Calculated properties

| Formula | Symmetry | Theory | Result |
|---|---|---|---|
| Bi2Au3Rb3 | R-3m | r2SCAN+rVV10 | energy above hull 0.0 meV/atom; cohesive energy 2.79 eV/atom; density 7.95 g/cm³; formation energy with spin-orbit coupling -0.375 eV/atom |
| PdGa2Al8 | C2/m | DFT-r2SCAN | width of hyperbolic range 0.00 eV; mean interband ε2 from 800 to 2500 nm 95 |
| Zr2ON2 | P1 | r2SCAN shifted to the HSE06 gap | onset of direct absorption at 1 per μm 3.35 eV; calculated onset above band gap 0.59 eV; onset of direct absorption at 10 per μm 3.87 eV; direct absorption at 589 nm 0.00 per μm; efficiency of an ideal solar cell 0.5 μm thick by direct absorption 2.3 % |
| Mo2TlCs3O8 | P-3m1 | DFT-r2SCAN | formation energy -2.1 eV/atom |
| ZnIrMgSr | R3m | DFT-r2SCAN | interband ε2 (0.5 eV) 66; interband ε2 (0.75 eV) 30; interband ε2 (1 eV) 16; interband ε2 (1.25 eV) 13; interband ε2 (1.5 eV) 15; interband ε2 (2 eV) 20 |
| CaMgCuGa | C2/m | DFT-r2SCAN | wavelength (dip in reflectance) 410 nm; reflectance (dip in reflectance) 54 % |
| Pd4Au3Bi | I4/mmm | DFT-r2SCAN | permittivity at 633 nm (ε1) -6.7; permittivity at 633 nm (ε2) 19 |
| Zn4PdSc | F-43m | DFT-r2SCAN | unscreened plasma energy of free electrons 3.22 eV; lowest plasmon 12.53 eV; plasmonic quality −ε1/ε2 at 633 nm 0.38; sunlight absorbed by an opaque piece 43 %; daylight through a 10 nm film 27 %; mean interband ε2 from 800 to 2500 nm 24 |